Calculated properties

Formula; Case; Functional; Remark; Result
Si diffusion in fcc Cu along the Σ3 (111) symmetric tilt grain boundary with tilt axis [1-10]; -; RPBE; the same calculation in r2SCAN missed its lab check; "E(substitutional Si) − E(most stable Si state there) 0.00 eV; energy of substitutional Si paired with an Cu-site vacancy, relative to the lowest-energy Si state there 0.91 eV"
Si diffusion along the coincidence interface of Rh(111) with Si-terminated 3C-SiC(111); coincidence-site match of 4:3 surface cells, θ = 30°, SiC strain 0.7%, 0.7%; DFT-PBEsol; "the same calculation in r2SCAN missed its lab check; an idealized interface"; "E(substitutional Si) − E(most stable Si state there) 0.00 eV; energy of substitutional Si paired with an Rh-site vacancy, relative to the lowest-energy Si state there 1.55 eV; relative energy of the Si interstitial or interstitialcy, referenced to the most stable Si state there 2.41 eV"